Calculated properties

Task: estimate the rev-vdW-DF2 result for orthorhombic AlB5N3P3 in Amm2, No. 38.
Answer: average volume per atom 12.2 Å^3/atom

Q: What does N12 give for NiBiNO in P4/nmm (at 12 GPa)?
A: The average volume per atom is 11.9 Å^3/atom.

Task: estimate the HSE06+D3 result for trigonal Hf2TiS2Se4 in P3m1, No. 156.
Answer: average volume per atom 23.6 Å^3/atom

Task: estimate the SevenNet-l3i5 (machine-learned potential) result for La2Mo2C3 in C2/m.
Answer: average volume per atom 17.3 Å^3/atom

Task: estimate the rVV10 result for n-butane (C4H10) (under 1 GPa).
Answer: average volume per atom 6.9 Å^3/atom

Q: What does vdW-DF-cx give for tetragonal CaAgBi2 in P4/nmm, No. 129?
A: The average volume per atom is 26.2 Å^3/atom.

Task: estimate the SevenNet-0 (machine-learned potential) result for rhombohedral Li3AgF6 in R3, No. 146.
Answer: average volume per atom 11.2 Å^3/atom

Q: What does r2SCAN+D3(BJ) give for monoclinic HfZr2SnTe8 in P2/m, No. 10?
A: The average volume per atom is 31.7 Å^3/atom.

Task: estimate the r²SCAN result for rhombohedral Au4In3Sn3Sb2 in R3m, No. 160.
Answer: average volume per atom 25.1 Å^3/atom

Q: What does HSE06 give for cubic FrKLuAgCl6 in F-43m, No. 216?
A: The average volume per atom is 30.5 Å^3/atom.

Q: What does PBEsol give for MnFe3 in R-3m?
A: The average volume per atom is 10.7 Å^3/atom.

Q: What does rev-vdW-DF2 give for orthorhombic MgWMn2B4 in Pmmm, No. 47?
A: The average volume per atom is 9.7 Å^3/atom.